Computed values

transition-state theory on ωB97M-V//r2SCAN+rVV10 run on amorphous Al₂O₃ with 7.2 OH/nm², phenylphosphonic acid adsorbed, 1.11 nm² supercell, gas pressure 10 Pa (remark: not checked against measurements; includes a surface proton's move; one patch of a glass that a learned potential made; the slab has a lower form) finished: log10 of the equilibrium fractional coverage by the intact molecule, ignoring reactions (250 °C) = 0.0